At the HSEsol level, the (11-20) facet of CoPdNi4 (P3m1, #156) (thickness t = 7.6 Å) (remark: doubtful: the run may have ended in a false, metastable or unconverged electronic or spin state) shows a magnetic moment of 0.97 μB/atom.
At the SOGGA level, the (010) facet of double perovskite lanthanum cobalt manganite (P2_1/c, #14) (thickness t = 10.8 Å) shows a magnetic moment of 0.60 μB/atom.